Calculated properties

Si dangling bond back-bonded to three Si atoms near the Al$_{2}$O$_{3}$/Si(001) interface, 0.5 Å into the Si from interface 2, the lower (001) face of Si against Al2O3, total charge +1, reaction: Si-H + H in a bond of the channel → bare Si + H2 by HISS (remark: one path at one site in one model; the same calculation in HSE06 missed its lab check) → energy of the reaction's starting structure, taking an isolated uncharged dangling bond plus free H$_{2}$ plus a hole at the silicon valence-band top as zero -0.62 eV, energy of the transition state with respect to a lone neutral dangling bond, a free H$_{2}$ molecule and a hole at the Si VBM 0.35 eV, product-state energy referenced to the neutral dangling bond alone, gaseous H$_{2}$ and a hole at the valence band edge of Si -0.22 eV
Si$_{4}$O$_{5}$N$_{2}$/Si(001) interface, Si dangling bond (backed by three Si, a model of the Pb1 centre) near the interface, 1.0 Å into the Si from interface 2, total charge +1, reaction: Si-H + H on an anion → bare Si + H2 by HISS (remark: one path at one site in one model; the H2 is bound to the site; the same calculation in HSE06 missed its lab check) → energy of the reaction's starting structure, taking an isolated uncharged dangling bond plus free H$_{2}$ plus a hole at the silicon valence-band top as zero -0.70 eV, energy of the transition state with respect to a lone neutral dangling bond, a free H$_{2}$ molecule and a hole at the Si VBM -0.08 eV, product-state energy referenced to the neutral dangling bond alone, gaseous H$_{2}$ and a hole at the valence band edge of Si -0.21 eV
Si_2O≡Si dangling bond near the Si(001)/HfO$_{2}$ interface, 0.4 Å into the Si from interface 1, the upper (001) face of Si against HfO2, total charge +1, reaction: among the atoms of Si-H + H in a bond of the channel, a step that breaks Si-H, Si-O and Si-H and forms Si-Si, Si-H, O-H and Hf-O by HISS (remark: one path at one site in one model; not checked against measurements) → energy of the reaction's starting structure, taking an isolated uncharged dangling bond plus free H$_{2}$ plus a hole at the silicon valence-band top as zero -2.87 eV, product-state energy referenced to the neutral dangling bond alone, gaseous H$_{2}$ and a hole at the valence band edge of Si -1.97 eV